Computed values

Calculations on a neutral vacant Ge site (site 2 of 3) in monoclinic C$_{3}$Ge$_{3}$Si$_{4}$Sn$_{2}$ [Pm] (periodic cell with 24 atoms) with HSE yield a N(E) within ~0.4 eV of E$_{F}$ of 0.147 states/eV per atom.
With HSE, we obtain for tetragonal intermetallic SrMg$_{6}$Sn$_{2}$ [P4/mmm] (remark: doubtful) a N(E) within ~0.4 eV of E$_{F}$ of 0.306 states/eV per atom.
With optB86b-vdW, we obtain for Pt at the Ge position in L12 GeNi$_{3}$ [Pm$\bar{3}$m] (1 of 8 replaced) a N(E) within ~0.4 eV of E$_{F}$ of 0.986 states/eV per atom.
Calculations on MoCo3Ge4 [R3] with r²SCAN yield a N(E) within ~0.4 eV of E$_{F}$ of 0.578 states/eV per atom, a spin polarization P close to the Fermi level of -31.73 % and a maximum local spin moment of 1.044 Bohr magnetons.
With HISS, we obtain for Bi at the Pt position in B20 AlPt [P2$_{1}$3] (1 of 16 replaced) a N(E) within ~0.4 eV of E$_{F}$ of 0.184 states/eV per atom.
With rev-vdW-DF2, we obtain for monoclinic Ge$_{2}$S$_{2}$SeTe [Pm] a N(E) within ~0.4 eV of E$_{F}$ of 0.356 states/eV per atom.
Calculations on MgTiIrRh [F-43m] with TM yield a N(E) within ~0.4 eV of E$_{F}$ of 0.237 states/eV per atom.
With EV93, we obtain for Li at the Au position in tetragonal intermetallic MgAu$_{2}$Sn [P4/mmm] (1 of 16 replaced) a N(E) within ~0.4 eV of E$_{F}$ of 0.341 states/eV per atom.
With HISS, we obtain for Sr2ZrTaO6 [P-1] a N(E) within ~0.4 eV of E$_{F}$ of 0.200 states/eV per atom.
Calculations on Sb at the S position in trigonal Nb$_{2}$STe$_{7}$W$_{2}$ [P3m1] (1 of 4 replaced) with HISS yield a N(E) within ~0.4 eV of E$_{F}$ of 0.378 states/eV per atom.
With r²SCAN, we obtain for monoclinic La$_{3}$Ag$_{4}$Sn$_{2}$Ge$_{2}$ (lanthanum silver tin germanide) [C2/m] a N(E) within ~0.4 eV of E$_{F}$ of 0.280 states/eV per atom.
With mBEEF, we obtain for Ca2MgCu3As4 [P-4m2] a N(E) within ~0.4 eV of E$_{F}$ of 0.125 states/eV per atom.
Calculations on In at the Al position in monoclinic Ca$_{3}$Al$_{2}$Si$_{2}$ (calcium aluminum silicide) [C2/m] (1 of 10 replaced) with r²SCAN yield a N(E) within ~0.4 eV of E$_{F}$ of 0.278 states/eV per atom.
With r²SCAN, we obtain for Heusler DyAg₂In a N(E) within ~0.4 eV of E$_{F}$ of 1.363 states/eV per atom, a spin polarization P close to the Fermi level of -73.38 % and a maximum local spin moment of 4.650 Bohr magnetons.
Calculations on a neutral Ga vacancy (8-fold site) in Sr2MgPt4Ga3 [P-4m2] (40-atom cell) with r²SCAN yield a N(E) within ~0.4 eV of E$_{F}$ of 0.405 states/eV per atom.
With AM05, we obtain for In at the Ge position in Cu2Sb-type AlGeMn [P4/nmm] (1 of 8 replaced) a N(E) within ~0.4 eV of E$_{F}$ of 0.480 states/eV per atom, a spin polarization P close to the Fermi level of -9.54 %, a total spin magnetic moment of the cell of 16.6 Bohr magnetons and a maximum local spin moment of 2.130 Bohr magnetons.
Calculations on a neutral Hf interstitial in Hf5Ga2Sb [Fmmm] (32-atom cell) with r2SCAN+SOC yield a N(E) within ~0.4 eV of E$_{F}$ of 0.787 states/eV per atom.
Calculations on a neutral Sn vacancy in Y2InSn2 [P4/mbm] (30-atom cell) with optB86b-vdW yield a N(E) within ~0.4 eV of E$_{F}$ of 0.523 states/eV per atom.
Calculations on a neutral Zr antisite on the Pt site in hexagonal intermetallic Zr$_{3}$Ti$_{2}$Pt$_{3}$ [P6$_{3}$/mcm] (periodic cell with 32 atoms) with r²SCAN yield a N(E) within ~0.4 eV of E$_{F}$ of 0.902 states/eV per atom.
Calculations on a neutral vacant Si site in tetragonal ZrWCoSi$_{2}$ (zirconium tungsten cobalt silicide) [I$\bar{4}$m2] (periodic cell with 25 atoms) with HSEsol yield a N(E) within ~0.4 eV of E$_{F}$ of 0.436 states/eV per atom, a spin polarization P close to the Fermi level of -7.55 %, a total spin magnetic moment of the cell of 9.033 Bohr magnetons and a maximum local spin moment of 1.727 Bohr magnetons.
With HISS, we obtain for Pb substituting for Ga in CaRh3Ga2 [P6/mmm] (1 in 12) a N(E) within ~0.4 eV of E$_{F}$ of 0.336 states/eV per atom.
Calculations on Cd at the Al position (site 2 of 2) in tetragonal intermetallic VFe$_{4}$Al$_{3}$ [P4/mmm] (1 of 12 replaced) with GGA-PBEsol yield a N(E) within ~0.4 eV of E$_{F}$ of 0.855 states/eV per atom, a total spin magnetic moment of the cell of 6.386 Bohr magnetons and a maximum local spin moment of 1.136 Bohr magnetons.
Calculations on Zr at the Hf position in tetragonal HfNi$_{2}$B$_{2}$ (hafnium nickel boride) [I4/mmm] (1 of 5 replaced) with GGA-PBEsol yield a N(E) within ~0.4 eV of E$_{F}$ of 0.545 states/eV per atom.
With r²SCAN, we obtain for a neutral vacant Ir site in tetragonal intermetallic SrMg$_{8}$Ir$_{4}$ [I4/mmm] (periodic cell with 52 atoms) (remark: doubtful: the cell's symmetry or starting geometry may have kept it from a lower structure) a N(E) within ~0.4 eV of E$_{F}$ of 0.612 states/eV per atom.
Calculations on neutral interstitial Au in tetragonal intermetallic Au$_{12}$AgZn$_{3}$ [P4/mmm] (periodic cell with 32 atoms) with GGA-PBEsol (remark: doubtful) yield a N(E) within ~0.4 eV of E$_{F}$ of 0.275 states/eV per atom.
With GGA-PBEsol, we obtain for Pt at the Ni position in rhombohedral HfCoNiSi$_{3}$ (hafnium cobalt nickel silicide) [R3m] (1 of 4 replaced) (remark: doubtful: the average over energy may be far from the value at the Fermi level itself, and can even change the other way) a N(E) within ~0.4 eV of E$_{F}$ of 0.405 states/eV per atom.
Calculations on a neutral vacant Pt site (next to 6 Pt, 1 Sc and 7 Y) in monoclinic intermetallic Y$_{5}$ScPt$_{6}$ [C2/m] (periodic cell with 24 atoms) with OFR2 yield a N(E) within ~0.4 eV of E$_{F}$ of 0.586 states/eV per atom.
Calculations on tetragonal intermetallic NiRhAl$_{4}$ [P4/mmm] with GGA-PBEsol yield a N(E) within ~0.4 eV of E$_{F}$ of 0.458 states/eV per atom, a Hill-averaged shear modulus G$_{H}$ of 46.14 GPa, a Young's modulus (Voigt–Reuss–Hill average) of 123.4 GPa, an energy of mixing ΔE$_{mix}$ (reference states: RhAl$_{2}$ and NiAl$_{2}$, both in space group Fm$\bar{3}$m) of 5.915 meV atom⁻¹, a Poisson's ratio (Voigt–Reuss–Hill average) of 0.337 and a longitudinal wave velocity of the polycrystalline aggregate of 6.277 km s⁻¹.
With BEEF-vdW, we obtain for a neutral Cu antisite on the In site in tetragonal intermetallic Pd$_{9}$CuIn$_{2}$ [P4/mmm] (periodic cell with 24 atoms) a N(E) within ~0.4 eV of E$_{F}$ of 0.886 states/eV per atom.
Calculations on As at the Cr position in C15 Cr$_{2}$Ti (1 of 16 replaced) with HSE12s (remark: doubtful: the average over energy may be far from the value at the Fermi level itself, and can even change the other way) yield a N(E) within ~0.4 eV of E$_{F}$ of 0.540 states/eV per atom.
With GGA-PBEsol, we obtain for Ge substituting for Pb in Y3PbC [Pm-3m] (1 in 8) a N(E) within ~0.4 eV of E$_{F}$ of 0.427 states/eV per atom.
Calculations on the neutral He interstitial in hexagonal intermetallic Sr$_{5}$InGa$_{5}$ [P$\bar{6}$m2] (periodic cell with 33 atoms) with HSE yield a N(E) within ~0.4 eV of E$_{F}$ of 0.431 states/eV per atom.